Simulation summary

Si, ($\mathrm{Zn_{Si}}$ + $\mathrm{v_{Si}}$) complex, charge -1, spin 1/2, about Cs symmetry, nucleus: Si with 3 Si at 2.35 to 2.39 Å and 1 Zn at 2.73 Å, 5.51 Å from the atom with the most spin
functional: DD-PBE0 on HSE06 geometries
remark: the isotropic part lacks core polarization
Fermi-contact hyperfine coupling a for silicon-29: -215 MHz
anisotropic HF interaction constant b for ²⁹Si (defined by A∥ = a + 2b): -18.2 MHz